Calculated properties

compound & symmetry & case & theory & remark & result \\
\hline
the reaction AlCpI2* → AlCpI* + I* on Al/Co-terminated CoAl(110) & - & - & harmonic transition-state theory on rev-vdW-DF2 & this method missed its lab check on barriers; an adsorbate's ring lies on the surface, and has nearly left its metal; close to its periodic image, so may depend on the cell's size & 300 °C reverse rate constant per site at unit coverages, log10(k/s⁻¹) 8.5 \\
gas-phase protolysis Co(EtCp)2 + HCl → Co(EtCp)Cl + EtCpH & - & EtCpH: 1-ethylcyclopentadiene & ωB97X-D3(BJ) & - & r(Co–C) of the reacting bond in the first reactant 2.08 Å; MBO of the reacting Co–C bond in reactant 1 2.16; Co Hirshfeld charge (first reactant) 0.11 e; internuclear distance of the reacting H–Cl bond in the second reactant 1.28 Å; Mayer bond order of the second reactant's reacting hydrogen–chlorine bond 0.99 \\
gaseous CF3OCHF2 & - & name: difluoromethyl trifluoromethyl ether & binary-encounter-Bethe (BEB) theory on G0W0 levels//ωB97X-D3(BJ) & not checked against measurements & electron energy at the ionization cross section maximum 118 eV \\
bare rutile SnO$_{2}$(110) & - & ordered monolayer of the amine C4H11N (R-NH2 → RNH2*, R = butyl), Γ = 3.11 molecules nm⁻², 2/cell & rev-vdW-DF2 & this kind of calculation missed its lab check; sensitive to the slab's thickness; such tilts were far too large & average chain tilt angle with respect to the surface normal 63.5 deg \\
clean Cu(111) & - & one impact of a neutral 50 eV Ar atom, normal incidence, aimed 0.1 Å from the topmost Cu atom, impact parameters 0.10 Å to top-layer Cu and 1.36 Å to Cu lying 2.1 Å below the top, slab temperature 0 K & r2SCAN+rVV10 on r2SCAN geometries & not checked against measurements; a longer run might end differently; one trajectory, not a mean; too near zero to tell its sign & permanent energy change of the relaxed substrate and any sputtered or scattered species at rest, referenced to the unbombarded substrate and free projectile 0.11 eV \\
HfZrO$_{4}$ & Pc & H$_{\mathrm{i}}$–W$_{\mathrm{Hf}}$ center, polar orthorhombic phase, Hf and Zr in alternate (001) planes, charge 0, spin 1/2, about C1 symmetry, nucleus: O with 1 Hf at 2.10 Å, 1 H at 2.11 Å, 2 Zr at 2.15 to 2.26 Å and 1 W at 2.22 Å, 2.22 Å from the atom with the most spin & HSE06 & - & p-orbital spin population in the atom's PAW sphere -0.003 electrons \\
anatase TiO$_{2}$ & - & F$_{\mathrm{O}}$–Al$_{\mathrm{Ti}}$ center, q = +1, S = 1/2, approximately C1 symmetry & r2SCAN on HSE06 geometries & a lower, rearranged state exists & N↑ − N↓ summed over all Al atoms -0.01 electrons; N↑ − N↓ summed over all F atoms 0.01 electrons; N↑ − N↓ summed over all O atoms 1.04 electrons; N↑ − N↓ summed over all Ti atoms -0.05 electrons \\
the reaction AlH2(EtCp)* → AlH(EtCp)* + H* on Al-terminated NiAl(100) & - & - & r2SCAN+rVV10//rev-vdW-DF2 & this method puts whole depositions too far uphill; an adsorbate's ring lies on the surface, and has nearly left its metal & reaction energy for separately adsorbed reactants and products 0.01 eV \\
the gas-phase addition WO2Cl2 + HCOOH → WO(HCOO)(OH)Cl2 & - & - & r2SCAN-D4//ωB97X-D3(BJ) & not checked against measurements & H(products) − H(reactants) at 298 K -52.9 kJ/mol \\
hexagonal La2O3 & P-3m1 & Si on La's site next to Sr on La's site, charge -2, C1 symmetry, atom: the defect's Si, with 3 O as neighbours & r²SCAN & the structure may be metastable in r2SCAN & Einstein wavenumber ν̃_E in the stiffest direction with the remaining atoms held fixed 492 cm⁻¹; Einstein wavenumber along the intermediate principal axis (all other atoms fixed) 468 cm⁻¹; lowest vibrational wavenumber from the single-atom partial Hessian (all other atoms frozen) 354 cm⁻¹ \\
ZnInGaO$_{4}$ & R3m & point defect Ir$_{\mathrm{Zn}}$, ordered approximant, net defect charge +3 e, 1×10²⁶ defects/m³, e-ph scattering omitted & PBEsol (partly with r2SCAN force constants) + T-matrix and Boltzmann transport & the same calculation in r2SCAN missed its lab check on dopants that give free carriers; the defect's scattering is probably a little low; the real, disordered material conducts heat much less well & avg. phonon-defect relaxation rate 1/τ$_{def}$ (f = 0.5 THz) 0.068 ns⁻¹; avg. phonon-defect relaxation rate 1/τ$_{def}$ (f = 1 THz) 1.4 ns⁻¹; avg. phonon-defect relaxation rate 1/τ$_{def}$ (f = 1.5 THz) 11 ns⁻¹; avg. phonon-defect relaxation rate 1/τ$_{def}$ (f = 2 THz) 82 ns⁻¹; avg. phonon-defect relaxation rate 1/τ$_{def}$ (f = 3 THz) 130 ns⁻¹; avg. phonon-defect relaxation rate 1/τ$_{def}$ (f = 4 THz) 120 ns⁻¹ \\
the reaction Si2Cl6* → 2 SiCl3* on Si-terminated C54-TiSi2(111) precovered with 3.7 CH3CH(CH3)O per nm² & - & 1.36 nm² cell & harmonic transition-state theory on RPBE//rev-vdW-DF2 & the barrier may be too high, as the path starts above the reactants' lowest state; the surface itself rearranges; the layer rearranges into a higher form than its reference, and a lower one may exist; only an estimate, as no saddle converged; may be too fast, as any rise to the separated fragments isn't counted & log10 of the probability of reaction per impinging gas molecule at 300 °C, provided the layer does not block it -33.3 \\